Calculated properties

- monoclinic Cr3WO12 (space group Pm): HSE06 theoretical minimum direct band gap 2.540 eV